DFT results

G0W0@r²SCAN + r²SCAN+rVV10 relaxation energies predicts that Si_i in 2H-tungsten diselenide (remark: a lower state may be missing; a charge may not be stable; not converged with the cell's size; not checked against measurements) has a (0/-1) charge transition level above the VBM of 0.85 eV and a (-1/-2) charge transition level above the VBM of 0.97 eV.
r²SCAN gives the asymmetric 65° grain boundary (5 -2 11)/(-6 -1 9) in D022 Al3Ti (remark: without spin, though a magnetic state lies lower) a radius of the largest empty sphere, measured to the nearest nucleus of 2.13 Å.
RPBE on rescaled r²SCAN geometries gives a suspended (111)-oriented film, 3.07 nm in thickness, of cobalt disilicide (CoSi2) (Fm-3m) (atomic layers: 30, termination: Si on Co (both surfaces), as-cut outer layer spacing: 0.77 Å, adsorbate: F (ordered, top surface), coverage: 8.2 atoms/nm²) a DOS at EF per conductor atom of 0.386 states/(eV atom).
ωB97M-V/SMD//B3LYP-D4 with no outer waters gives the aqueous conversion of [Ca(OH)2(H2O)6] (distorted dodecahedral, singlet) to [Ca(OH)2(H2O)4] (octahedral, singlet) (balanced with H2O(l)) (remark: not checked against measurements) a change in standard Gibbs free energy at 25 °C of 1.6 kJ mol⁻¹.
r²SCAN+rVV10 gives the etch step CCl4(g) → CCl3 (near the surface, with no covalent bond to it) + Cl (on 1 Hf), where the CCl3 is held as a cation (CCl4 breaking its C-Cl bond) on clean m-HfO2(-111) (in-plane supercell area: 1.31 nm2) (remark: the saddle may be that of another motion) a r(Cl-C) at the TS, bond broken of 2.91 Å and a lower bound on the imaginary frequency of the transition state of 28 1/cm.
RPA@PBEsol//r²SCAN+rVV10 predicts that the reaction HF(g) → HF(surface, split or whole) on rearranged F-containing amorphous SiO2 after adsorption of 1.4 HF/nm² (in-plane supercell area: 1.45 nm2) (remark: not checked against measurements; a rebuilt layer, which a real surface needn't reach; one patch of a glass that a learned potential made) has an average reaction energy from zero to this coverage of -0.82 eV.
transition-state theory on r²SCAN+rVV10 predicts that the reaction B-O + NH3 → B-NH2 + H-O of one molecule with one B-O bond in BPSG oxide with atomic ratios B/Si = 3/14 and P/Si = 2/14 (simulation cell Si28B6P4O75) (one representative 1.35 Å B–O bond in a 149° B–O–Si linkage, with 3 O ligands on the attacked B and 1 B and 1 Si on the leaving O) (remark: not checked against measurements; the glass is a bond-switching model; other bonds change too; includes the molecule's move from another atom, where it may react more easily; no tunnelling or back reaction) has a log10 of the pre-exponential factor in s⁻¹ at 25 °C, including the zero-point contribution of 15.7, a log10 of the reaction rate constant k in s⁻¹ at 400 °C, starting from the molecular precursor state beside the bond of 1.1, a log10 of the pre-exponential factor in s⁻¹ at 400 °C, including the zero-point contribution of 14.3, a log10 of the reaction rate constant k in s⁻¹ at 900 °C, starting from the molecular precursor state beside the bond of 6.3 and a log10 of the pre-exponential factor in s⁻¹ at 900 °C, including the zero-point contribution of 13.9.
r²SCAN gives zinc-doped Hf0.5Zr0.5O2 in the polar Pca2_1 phase, Zn on 3.12% of cation sites with compensating V_O on 1.56% of O sites (zero stress, one Zr16Hf15ZnO63 special quasirandom structure (SQS)) (remark: not checked against measurements) a tr(ε∞)/3 of 4.83.
HSE06 on r²SCAN geometries gives a Zn atom (bonded to 4 O; 3.42 Å from the defect) at an O vacancy (charge +2; the missing O was bonded to 3 In and 1 Zn; nearest metals In at 2.4 Å, In at 2.4 Å, In at 2.4 Å, Zn at 2.9 Å and In at 3.2 Å) in non-crystalline In–Ga–Zn oxide with [In]:[Ga]:[Zn] = 3:1:2 (remark: such values missed their lab check; a learned potential made the glass) a nuclear quadrupole coupling constant C_Q of ⁶⁷Zn of 34.3 MHz.
r²SCAN with semicore states gives an O atom (bonded to 3 In and 1 Ga at 1.89 to 2.36 Å) in non-crystalline In–Ga–Zn oxide with [In]:[Ga]:[Zn] = 2:2:1 (sample 3, generated by quenching, no defect introduced) (remark: such values missed their lab check; a learned potential made the glass) a ¹⁷O C_Q of 4.57 MHz.
r²SCAN+rVV10 gives (Zn, Ge)-codoped w-AlN with Zn on 25% and Ge on 25% of cation sites (zero stress, one Al24Zn12Ge12N48 special quasirandom structure (SQS)) a density of 4.726 g/cm^3, an effective polar phonon frequency perpendicular to the c axis of 583 1/cm and an effective polar phonon frequency (∥ c) of 561 1/cm.
HSE predicts that Mn on Ga's site next to a vacancy of Ga in wurtzite GaN (P63mc) (net spin 5 μB at charge 0 and 4 μB at charge -1) (remark: the spin is unsure; the carrier moves to other atoms on the way, and a lower barrier may exist; the carrier changes its orbital on the way; such barriers missed their lab check, and real ones can be far lower) has a classical h⁺ capture barrier (CCD curve crossing, q_initial = -1) of 1.07 eV and a Marcus hole-capture barrier, q = -1 of 0.37 eV.
r²SCAN-D4//ωB97X-D3(BJ) predicts that gaseous Zn(CF3) (name: (trifluoromethyl)zinc) (remark: not checked against measurements) has a first vertical ionization energy of 8.55 eV, an adiabatic ionisation potential (AIP) of 8.25 eV, a vertical EA of 1.37 eV, an electron affinity (adiabatic) of 1.62 eV and a first VDE of the corresponding monoanion of 1.95 eV.
r²SCAN-D4//ωB97X-D3(BJ) gives gaseous Ta(NH2) (name: amidotantalum) (remark: not checked against measurements) a vertical EA of 0.20 eV, an electron affinity (adiabatic) of 0.22 eV and a first VDE of the corresponding monoanion of 0.29 eV.
HISS predicts that interstitial F in amorphous In-Ga oxide (In:Ga = 1:2) (at a site where it rests at charge -1 as a fluoride ion, with F bonded to Ga at 1.92 Å, In at 2.14 Å, Fermi level at the conduction band minimum, against ½F2) (remark: a learned potential made the glass; not checked against measurements; one site in one model) has a formation energy of the defect in the -1 charge state of -4.06 eV.
r²SCAN with HSE06 band edges predicts that Mg_i in zinc(II) oxide (ZnO) (chemical potentials referenced to the elemental phases) (remark: a lower state may be missing; not checked against measurements) has an E_form (EF at midgap) of -1.91 eV and an energetically most favorable charge state, Fermi level halfway between VBM and CBM of 2 e.